Simulation summary

r2SCAN meta-GGA predicts that Ba₃CaH₄N₄ (I4mm) has a density of 4.400 g/cm³, a mean distance to the nearest neighbour of 1.513 Å, a lattice constant a of 5.571 Å, a lattice constant c of 12.46 Å, a mean distance from Ba to its 10 nearest neighbours of 2.807 Å and a mean distance from Ca to its 10 nearest neighbours of 2.745 Å.
HSE06 hybrid DFT gives Al₄GeAs₂Se (I4̄2m) a density of 3.638 g/cm³, a mean distance to the nearest neighbour of 2.453 Å, a lattice constant a of 5.706 Å and a mean distance from Al to its 4 nearest neighbours of 2.476 Å.
r2SCAN meta-GGA predicts that Al3RhGa2 (Immm) has a density of 5.619 g/cm³, a mean distance to the nearest neighbour of 2.571 Å, a lattice constant a of 2.844 Å, a lattice constant b of 4.212 Å, a lattice constant c of 15.95 Å and a mean distance from the Al site to its first shell of neighbours of 3.044 Å.
r2SCAN meta-GGA predicts that In4AlN4Sb (R3m) has a density of 6.223 g/cm³, a mean distance to the nearest neighbour of 2.146 Å, a lattice constant a of 3.642 Å, a lattice constant c of 46.27 Å and a mean distance from the N site to its 4 nearest neighbours of 2.177 Å.
r2SCAN meta-GGA predicts that Hf₃WAl₂ (P3̄m1) has a density of 11.59 g/cm³, a mean distance to the nearest neighbour of 2.821 Å, a lattice constant a of 4.701 Å, a lattice constant c of 5.788 Å and a mean distance from the W site to its 14 nearest neighbours of 3.041 Å.
r2SCAN meta-GGA gives ZrIrRhNi (Pmmm) a density of 12.67 g/cm³, a mean distance to the nearest neighbour of 2.719 Å, a lattice constant a of 3.780 Å, a lattice constant b of 3.910 Å, a lattice constant c of 3.947 Å and a mean distance from the Zr site to its 12 nearest neighbours of 2.743 Å.
r2SCAN meta-GGA predicts that Lu₂TaNbO₈ (I4̄) has a density of 8.765 g/cm³, a mean distance to the nearest neighbour of 1.946 Å, a lattice constant a of 5.134 Å, a lattice constant c of 10.81 Å, a mean distance from Nb to its 4 nearest neighbours of 1.877 Å and a mean distance from Ta to its 4 nearest neighbours of 1.879 Å.
r2SCAN meta-GGA gives Cs₂ScInI₄Br₂ (P1̄) a density of 4.161 g/cm³, a mean distance to the nearest neighbour of 3.022 Å, a lattice constant a of 8.148 Å, a lattice constant b of 8.385 Å, a lattice constant c of 8.522 Å and a mean distance from the Cs site to its 7 nearest neighbours of 3.986 Å.
DFT (PBEsol) gives TiTaSi₂ (Immm) a density of 7.984 g/cm³, a mean distance to the nearest neighbour of 2.561 Å, a lattice constant a of 3.534 Å, a lattice constant b of 4.481 Å, a lattice constant c of 7.486 Å and a mean distance from the Ta site to its 12 nearest neighbours of 2.783 Å.
r2SCAN meta-GGA gives Pd₃PtGe₄ (Pm) a density of 10.30 g/cm³, a mean distance to the nearest neighbour of 2.490 Å, a lattice constant a of 5.756 Å, a lattice constant b of 3.617 Å, a lattice constant c of 6.232 Å and a β of the conventional cell of 90.06 °.
r2SCAN meta-GGA predicts that Ti₂TaPd (P4/mmm) has a density of 9.702 g/cm³, a mean distance to the nearest neighbour of 2.765 Å, a lattice constant a of 3.168 Å, a lattice constant c of 6.533 Å and a mean distance from the Ta site to its 8 nearest neighbours of 2.788 Å.
r2SCAN meta-GGA gives scandium disilicide (Cmcm) a density of 3.328 g/cm³, a mean distance to the nearest neighbour of 2.572 Å, a lattice constant a of 3.748 Å, a lattice constant b of 14.69 Å, a lattice constant c of 3.666 Å and a mean distance from the Sc site to its 10 nearest neighbours of 2.818 Å.